DFT results

With DFT (r2SCAN), we obtain for NaPS2 in R3m, no. 160 a harmonic mean of the directional hole effective masses of 0.681 m0.
With DFT (PBEsol), we obtain for BaSrTiSe4 in P2_1/m, no. 11 a harmonic mean of the directional hole effective masses of 0.867 m0, a G_VRH of 9.54 GPa, a Young's modulus (Voigt–Reuss–Hill average) of 26.04 GPa, a Poisson's ratio from the Hill-averaged bulk and shear moduli of 0.364, a longitudinal wave velocity of the polycrystalline aggregate of 3.045 km/s and a shear sound speed (polycrystalline) of 1.407 km/s.
With HLE17, we obtain for CuHg2AlTe4 in I-42m, no. 121 a harmonic mean of the directional hole effective masses of 0.168 m0.
With DFT (r2SCAN), we obtain for Li2Ba2ZrSe4S in Cm, no. 8 a harmonic mean of the directional hole effective masses of 0.600 m0, a frequency of the highest optical mode at Γ in the computed cell of 410.4 cm⁻¹ and a mixing energy relative to Li2Ba2ZrS5 and Li2Ba2ZrSe5 in the C2/m structure of 8.202 meV per atom.
Calculations on YLuVAsO8 in I-4m2, no. 119 with r2SCAN+D3(BJ)-ATM yield a harmonic mean of the directional hole effective masses of 4.104 m0, a frequency of the highest optical mode at Γ in the computed cell of 927.6 cm⁻¹ and a mixing energy relative to Y2VAsO8 and Lu2VAsO8 in the I-4m2 structure of 6.910 meV per atom.
With optB88-vdW, we obtain for Ca2P2O7 in C2/m, no. 12 a harmonic mean of the directional hole effective masses of 2.496 m0.
Calculations on HfZr2PtS8 in C2/m, no. 12 with MVS yield a harmonic mean of the directional hole effective masses of 0.597 m0.
Calculations on YGaF6 in Fm-3m, no. 225 with DFT (LDA) (remark: doubtful) yield a harmonic mean of the directional hole effective masses of 3.737 m0.
With mBJ, we obtain for Sr4Mg4SiGe3 in Pm, no. 6 (remark: doubtful: the run may have ended in a false, metastable or unconverged electronic or spin state) a harmonic mean of the directional hole effective masses of 0.289 m0.
Calculations on Ra2ZnTeO6 in Fm-3m, no. 225 with DFT (PBEsol) (remark: doubtful) yield a harmonic mean of the directional hole effective masses of 1.545 m0.
Calculations on Cd2HgZnSe4 in Amm2, no. 38 with TASK yield a harmonic mean of the directional hole effective masses of 0.292 m0.
With r2SCAN+D4, we obtain for CsCu2BiCl6 in R-3, no. 148 (remark: doubtful) a harmonic mean of the directional hole effective masses of 3.235 m0.
Calculations on MgCd2HgS4 in Amm2, no. 38 with DFT (LDA) yield a harmonic mean of the directional hole effective masses of 0.270 m0.
With r2SCAN+D3(BJ)-ATM, we obtain for LiGaSe2 in I-42d a harmonic mean of the directional hole effective masses of 0.485 m0.
Calculations on K3NaMo2O8 in P-3m1, no. 164 with TASK (remark: doubtful) yield a harmonic mean of the directional hole effective masses of 4.744 m0.
Calculations on InGa3Al2N6 in P3m1, no. 156 with r2SCAN+D4 yield a harmonic mean of the directional hole effective masses of 0.683 m0.
Calculations on CsIrSe2 in R3m, no. 160 with MGGAC yield a harmonic mean of the directional hole effective masses of 1.018 m0.
With DFT (r2SCAN), we obtain for K2YTlI6 in R3, no. 146 a harmonic mean of the directional hole effective masses of 1.458 m0.
With r2SCAN+D4, we obtain for Ba2SrCaBi2Br2 in R3m, no. 160 (remark: doubtful) a harmonic mean of the directional hole effective masses of 3.266 m0.
With WC, we obtain for SrSnSb2O8 in C2/m (remark: doubtful) a harmonic mean of the directional hole effective masses of 2.473 m0.
Calculations on Ca3PF3 in P21/m with BLYP (remark: doubtful) yield a harmonic mean of the directional hole effective masses of 1.046 m0.
With LMBJ, we obtain for Tl3InF4 in I4mm, no. 107 a harmonic mean of the directional hole effective masses of 1.279 m0.
With optB88-vdW, we obtain for SrCa2Se3 in P-3m1, no. 164 a harmonic mean of the directional hole effective masses of 0.409 m0.
With r2SCAN+rVV10, we obtain for YSc5WO12 in P1, no. 1 (remark: doubtful) a harmonic mean of the directional hole effective masses of 1.329 m0.
With DFT (PBEsol), we obtain for ZnHfN2 in R-3m, no. 166 a harmonic mean of the directional hole effective masses of 0.493 m0.
With DFT (PBEsol), we obtain for Cd2Sn2SSe3 in P3m1, no. 156 a harmonic mean of the directional hole effective masses of 0.512 m0.
With rVV10, we obtain for H2Ba2SOI2 in Cm (remark: doubtful) a harmonic mean of the directional hole effective masses of 2.975 m0.
With r2SCAN+D3(BJ), we obtain for Fr3LuF6 in I4/m, no. 87 (remark: doubtful) a harmonic mean of the directional hole effective masses of 7.666 m0.
Calculations on BaSrH3Cl in C2/m with GLLB-SC (remark: doubtful) yield a harmonic mean of the directional hole effective masses of 0.558 m0.
With vdW-DF2, we obtain for Y2ScNa3O6 in C2/m, no. 12 (remark: doubtful) a harmonic mean of the directional hole effective masses of 1.101 m0.
With SOGGA, we obtain for KSrP in R-3m, no. 166 (remark: doubtful) a harmonic mean of the directional hole effective masses of 1.469 m0.
Calculations on Ca4Sn2Se5S in C2, no. 5 with DFT (PBEsol) yield a harmonic mean of the directional hole effective masses of 0.252 m0, a G_VRH of 30.96 GPa, a Young's modulus (Voigt–Reuss–Hill average) of 77.98 GPa, a frequency of the highest optical mode at Γ in the computed cell of 223.9 cm⁻¹, a mixing energy relative to Ca2SnS3 and Ca2SnSe3 in the Immm structure of 3.959 meV per atom and a Poisson's ratio from the Hill-averaged bulk and shear moduli of 0.260.